DFT results

At the PET-OMat-S (machine-learned potential) level, NiRu (space group P4/mmm) shows a mixing energy relative to Ni and Ru in the Fm3̄m structure of 112.7 meV per atom.